The point defect Ge_i in cubic scandium oxide (at the energy minimum of the migration path) was studied in DD-r²SCAN (remark: not checked against measurements), where its minimum principal component of the elastic dipole tensor, charge state +4, Fermi level at the valence band maximum (positive for expansion) equals 12.9 eV, its intermediate principal value of the force dipole tensor (elastic dipole, positive for dilation of the crystal) in the +4 charge state, EF at the valence band top equals 12.9 eV and its largest elastic dipole eigenvalue at charge +4, Fermi energy at the valence-band maximum (positive if the lattice expands) equals 16.5 eV. Within r2SCAN, the point defect Br_i in aluminum arsenide (at the energy minimum of the migration path) (remark: not checked against measurements) is found to have a minimum principal component of the elastic dipole tensor, charge state +1, Fermi level at the valence band maximum (positive for expansion) of 6.2 eV, an intermediate principal value of the force dipole tensor (elastic dipole, positive for dilation of the crystal) in the +1 charge state, EF at the valence band top of 7.9 eV and a largest elastic dipole eigenvalue at charge +1, Fermi energy at the valence-band maximum (positive if the lattice expands) of 24.1 eV.